Simulation summary

When a Mo atom (in F5Mo; bonded to 5 F, and to O of the surface) of reacted MoF6 (split into F5MoO (with O from the slab, on In) and F (on In)) on fluorinated (111) surface of cubic bixbyite In2O3 with 3.4 bridging F atoms per nm² (adsorbed at an areal density of 0.56/nm²) is calculated with r2SCAN ΔSCF on r2SCAN+rVV10 geometries (remark: not checked against measurements; other products may be lower; less sure, as electrons probably drifted into a level that the hole pulls down; less sure for a transition metal in a compound), the molybdenum 3d5/2 core-electron binding energy shift (ΔCEBE) from Mo bonded to 6 F in gaseous MoF6 is -4.23 eV and the final-state relaxation contribution to the Mo 3d5/2 chemical shift from molybdenum bonded to 6 fluorine atoms in the free MoF6 molecule is -2.47 eV.